Simulation summary

a-InGaZnO4 (cooling rate 270 K/ps), O atom (of a hydroxyl; neighbours Ga at 2.06 Å (which has 5 O), Zn at 2.14 Å (5 O), In at 2.17 Å (6 O); H at 0.964 Å; 0.96 Å from the defect) at interstitial H (charge +1; as a hydroxyl; nearest metals Ga at 2.3 Å, In at 2.5 Å, Ga at 2.5 Å, Zn at 2.6 Å and Ga at 2.7 Å) by HSE06 ΔSCF on r²SCAN geometries (remark: a learned potential made the glass; without the cell's charged background, about 0.2 eV higher per unit of positive charge) → core-level O 1s binding-energy shift (relative to its element's mean in the defect-free film) 1.98 eV